Calculated properties

CaFe11O16 [C222]; r2SCAN+U; volume: 11.3 Å3/atom
NpIrPtGaSi [P4/nmm]; r2SCAN meta-GGA; density ρ: 13.49 g/cm3; atomization energy per atom: 5.97 eV per atom; DOS at EF: 0.587 per eV per atom